* Bi2O2Se (Immm): MACE-MPA-0 (machine-learned potential) lowest optical phonon at the zone centre (negative if imaginary) -52.80 cm⁻¹